DFT results

Ni2V2CaBaSb4 (space group C222, No. 21) by DFT-r2SCAN => magnetization M 0.3 μB/atom
MgZnGa6 (space group P4/mmm) by vdW-DF3-opt1 => calculated band gap 0.0 eV
CrFe2I6 (space group C2/m) by DFT-HSE06 (remark: doubtful: it includes the strain energy of another functional's geometry) => ΔEf -0.7 eV atom⁻¹
Al4P2AsSb (space group R3m), +3% biaxial strain in the (0001) plane, other dimensions held by DFT-HSE06 => calculated minimum vertical band gap 1.262 eV
ScCsSe2 (space group R-3m, No. 166), at the lattice parameters of CsScS2 by GW (G0W0@r2SCAN) => calculated band gap 2.4 eV
ZnW (space group P21/m, No. 11) by optB88-vdW => density of states within about 0.2 eV of the Fermi energy 0.325 states/eV per atom
TaTi2Si3 (space group P2/m, No. 10) by DFT-PBEsol (remark: without LO-TO splitting) => highest phonon wavenumber at q = 0 (without LO–TO splitting) 362 cm-1
RuYSi (space group P4/nmm, No. 129) by DFT-HSE06 => density of states within about 0.2 eV of the Fermi energy 0.496 states/eV per atom, Voigt–Reuss–Hill shear modulus 69.57 GPa, E_Hill 172.6 GPa, C11 244.9 GPa, C12 82.80 GPa, C13 62.11 GPa
MnHgCl2 (space group C2/m), +2.4% biaxial strain in the (010) plane, other dimensions held by DFT-PBEsol => average nearest-neighbor distance ⟨dNN⟩ 2.761 angstrom, minimum distance from Mn to its nearest neighbors 2.491 angstrom, d_max from Mn to its first coordination shell 2.522 angstrom
VN (space group I4/mmm, No. 139), at the lattice parameters of FeN by DFT-HSE06 => density of states within about 0.4 eV of the Fermi energy 0.736 states/eV per atom, highest Γ-point phonon frequency of the simulation cell 435.9 cm-1
InGaY3N5 (space group Imm2, No. 44) by PET-OMat-S+D3(BJ) (machine-learned potential) (remark: without LO-TO splitting) => highest phonon wavenumber at q = 0 (without LO–TO splitting) 603 cm-1
MoSn3S6Se2 (space group P3m1, No. 156) by r2SCAN+rVV10 => ΔEf -0.5 eV atom⁻¹
CeLi2CsCl6 (space group R-3, No. 148) by MACE-MPA-0 (machine-learned potential) (remark: without LO-TO splitting) => highest phonon wavenumber at q = 0 (without LO–TO splitting) 276 cm-1
Mg2Be2Se3Te (space group R3m, No. 160), under uniaxial strain of -2% in the [1-100] direction by DD-RSH-CAM => calculated minimum vertical band gap 2.479 eV
Sr2Ag2SiGe (space group P4mm) by DFT-PBEsol => density of states within about 0.2 eV of the Fermi energy 0.566 states/eV per atom, Voigt–Reuss–Hill shear modulus 26.32 GPa, E_Hill 67.13 GPa, C11 94.26 GPa, C12 22.81 GPa, C13 38.15 GPa
Al3Ge (space group Fm-3m) by DFT-r2SCAN (remark: doubtful: the k-mesh, or the interpolation on it, may be too coarse) => density of states within about 0.2 eV of the Fermi energy 0.352 states/eV per atom, mean carrier speed at the Fermi energy 13.63 10⁵ m/s